First-principles data

Formula & Symmetry & Case & Theory & Deformation potential constant for holes [eV] \\
\hline
SrTiN$_2$ & P4/nmm & - & strained cells' levels (r²SCAN, without spin-orbit coupling) & 2.4 \\
CuMgAuSiTe$_4$ & I$\bar{4}$ & - & strained cells' levels (r²SCAN, without spin-orbit coupling) & 1.6 \\
Li$_2$SnSeS$_2$ & Cmc2$_1$ & - & strained cells' levels (r²SCAN, without spin-orbit coupling) & 1.8 \\
ordered Ga$_{0.5}$Al$_{0.5}$As$_{0.5}$P$_{0.5}$ & R3m & temperature: 600, bands: hse06, carriers: holes, doping: 19 & strained cells' levels (r²SCAN, without spin-orbit coupling) & 3.7 \\